Simulation summary

DFT-PBEsol predicts that a neutral silver antisite on the tin site (next to 12 Cu) in AgCu$_8$Sn$_3$ (C2) (48-atom cell) has a D(E) averaged from about 0.4 eV below to about 0.4 eV above E$_F$ of 0.273 states/eV per atom.

DFT (r2SCAN) gives a free-standing 2D crystal of Ca$_2$HgI$_4$ (R$\bar{3}$m) (1 layer) a conduction band minimum below the vacuum level of 2.72 eV.

DFT-PBEsol gives a Cd$_3$Mg$_2$Te$_5$(11$\bar{2}$0) slab (R3m) (9.2 Å film) a conduction band minimum below the vacuum level of 3.73 eV.

MS0 gives OScTi (P4/nmm) a D(E) averaged from about 0.2 eV below to about 0.2 eV above E$_F$ of 0.708 states/eV per atom.

B1WC predicts that a neutral Ga vacancy in Mg2Ga2S5 (P-3m1) (36-atom cell) (remark: doubtful: the moment doesn't fit the electron count, so bands are partly filled on this k-mesh) has a computed largest spacing between adjacent energy levels near the Fermi level of 0.710 eV, a computed HOMO-LUMO energy gap ΔE$_{HL}$ of 0.000 eV, a total magnetic moment per cell of 1.5 μB and a highest spin moment of any atom of 0.484 μB.

DFT (r2SCAN) predicts that a platinum substitutional on nickel (4-fold site) in Ni$_2$S$_4$V (Imma) (1 in 8) (remark: doubtful) has a D(E) averaged from about 0.4 eV below to about 0.4 eV above E$_F$ of 0.430 states/eV per atom, a DOS spin polarization near E$_F$ of 34.63 %, a total magnetic moment per cell of 4.957 μB and a highest spin moment of any atom of 1.429 μB.

hybrid DFT (HSE06) predicts that Ge$_4$Se$_3$SnTe$_2$ (Cm) has a computed largest spacing between adjacent energy levels near the Fermi level of 0.489 eV and a computed HOMO-LUMO energy gap ΔE$_{HL}$ of 0.489 eV.

vdW-DF3-opt1 predicts that a neutral missing gallium atom in GaNiRu$_2$Sc$_4$ (R$\bar{3}$m) (32-atom cell) has a D(E) averaged from about 0.4 eV below to about 0.4 eV above E$_F$ of 0.560 states/eV per atom.

SevenNet-0 (machine-learned potential) predicts that Pd substituting for Cu (next to 5 In and 9 Ni) in Ni5Cu3In4 (P3m1) (1 in 9) has a substitution energy E$_{sub}$ of -0.68 eV.

hybrid DFT (HSE06) gives a neutral missing arsenic atom in AsB$_4$P$_2$Sb (R3m) (72-atom cell) a computed HOMO-LUMO energy gap ΔE$_{HL}$ of 0.000 eV, a total magnetic moment per cell of 1 μB and a highest spin moment of any atom of 0.162 μB.

rVV10 predicts that a free-standing 2D crystal of BrI$_2$La (Cmcm) (1 layer) has a valence band maximum below the vacuum level of 6.32 eV.

HSEsol gives a bismuth substitutional on molybdenum (site 3 of 3) in Mo$_3$Se$_8$Ta (Pm) (1 in 6) a D(E) averaged from about 0.4 eV below to about 0.4 eV above E$_F$ of 0.247 states/eV per atom.